isolated Co atom on Cu(111) precovered with 1/4 monolayer of O
functional: RPBE
remark: not checked against measurements; the search for paths was incomplete; the adatom is metastable, as it's lower once it enters or rearranges the surface; the added element's arrangement is assumed
minimum activation energy for surface diffusion by hopping: 0.597 eV

polar o-Hf0.5Zr0.5O2 co-doped on the cation sublattice with Sc (12.5%) and W (6.25%), zero external stress, random alloy modelled by one Hf13Zr13Sc4W2O64 SQS
functional: HSE06 on r²SCAN+rVV10 geometries
remark: not checked against measurements
calculated electronic band gap (counting any defect levels): 3.74 eV